Simulation summary

Q: What does GGA-PBEsol give for the band of the symmetric C-H stretch of CH3 bonded to N (2 modes per cell) at the reacting site after the step O-H* + SiMe2(NMe2)2 → O-SiMe2(NMe2)* + HNMe2 on low-cristobalite SiO2(101) (single-silanol coverage: 4.9 nm⁻²) (computational cell 1.6 nm² in area) (remark: the product may have lower forms)?
A: The mean length of the stretching bonds is 1.108 Å.

Q: What does r²SCAN+rVV10 give for the band of the Ge-H stretch of GeH bonded to Ge and two Si (2 modes per cell) at the reacting site before the step H* + H* → H2(g) (at the two atoms of one dimer (Ge-H and Ge-H)) on otherwise adsorbate-free Si(001)(2×1) (computational cell 2.4 nm² in area)?
A: The mean length of the stretching bonds is 1.537 Å and the Cartesian force constant between the bond's two atoms (along the bond) is 15.3 eV/Å².

Q: What does rev-vdW-DF2 give for the band of the O-H stretch of hydrogen-bonded OH bonded to two Al (one mode per cell) at the reacting site before the step O-H* + SiMe3(NMe2) → O-SiMe3* + HNMe2 on hydroxylated α-Al2O3(0001), with 15.3 bridging OH per nm² (1.4 nm² cell)?
A: The mean length of the stretching bonds is 0.986 Å.

Q: What does GGA-PBEsol give for the band of the symmetric N-H stretch of weakly hydrogen-bonded NH2 bonded to Si (5 modes per cell) at the reacting site before the step N-H* + Hf(NEtMe)4 → N-Hf(NEtMe)3* + HNEtMe on β-Si3N4(0001) surface terminated with 6.0 NH2 and 6.0 NH per nm² (computational cell 1.5 nm² in area)?
A: The mean length of the stretching bonds is 1.023 Å.

Q: What does rev-vdW-DF2 give for the band of the O-H stretch of hydrogen-bonded OH bonded to two Hf (one mode per cell) at the reacting site before the step O-H* + ZnEt2 → O-ZnEt* + C2H6 on hydroxylated monoclinic HfO2(-111) slab carrying 2.3 bridging and 2.3 terminal OH groups per square nanometer (computational cell 1.3 nm² in area)?
A: The mean length of the stretching bonds is 1.012 Å.

Task: estimate the rev-vdW-DF2 result for the band of the Si-H stretch of SiH bonded to Cl and two Ge (one mode per cell) at the reacting site before the step Cl* + H* → HCl(g) (with both atoms from the first of two neighbouring top atoms that aren't dimerised (SiH-Cl and SiH-H); each site atom also has an outer H) on otherwise H-covered Ge(001)-2×1, with its top layer of Si (computational cell 2.6 nm² in area).
Answer: mean length of the stretching bonds 1.506 Å